DFT results

Calculations on MgAuAl (No. 62) with PBE yield a D_calc of 7.45 g/cc, a decomposition energy (negative if stable) of -35 meV per atom, a cohesive energy of 3.16 eV per atom and a density of states at the Fermi level of 0.35 per eV per atom.
With r2SCAN, we obtain for CeRu4P12 (Im-3) a rigidity modulus of 119 GPa and a modulus of elasticity in tension of 292 GPa.